DFT results

crystal; space group; functional; lattice thermal conductivity along a at 300 K by the Boltzmann equation in r2SCAN [W/(m K)]; lattice thermal conductivity along b at 300 K by the Boltzmann equation in r2SCAN [W/(m K)]; lattice thermal conductivity along c at 300 K by the Boltzmann equation in r2SCAN [W/(m K)]; free path beyond which half of the heat is carried at 300 K by the Boltzmann equation in r2SCAN [nm]; mean lattice thermal conductivity with one isotope of each element at 300 K by the Boltzmann equation in r2SCAN [W/(m K)]; share of the heat-carrying phonons' scattering that is by four-phonon collisions at 300 K by the Boltzmann equation in r2SCAN [%]
skutterudite Sn3Ir2S3; -; r2SCAN meta-GGA; 9.34; 9.34; 10.95; 206.5; 10.00; 3.0
HfSeS; P3m1, no. 156; r2SCAN+rVV10; 14.50; 14.50; 2.39; 71.9; 10.55; 6.6
AgAl2AsSe2; I-4m2; r2SCAN+rVV10; 2.61; 2.61; 0.76; 11.6; 2.01; 23.1
BeHgGe2As4; I-4, no. 82; r2SCAN meta-GGA; 6.92; 6.92; 5.38; 138.1; 6.54; 14.8
Cu2InGaSe4; I-4; r2SCAN meta-GGA; 6.41; 6.41; 6.57; 261.5; 6.51; 15.0
Li2PbGeS4; I-42m, no. 121; r2SCAN+rVV10; 0.95; 0.95; 0.75; 1.7; 0.90; 32.6
Zn2SnGeAs4; I-4; r2SCAN meta-GGA; 15.52; 15.52; 16.24; 219.9; 16.15; 8.3
ordered AgIn0.5Ga0.5Te2; I-4, no. 82; r2SCAN meta-GGA; 1.71; 1.71; 1.67; 111.1; 1.70; 24.8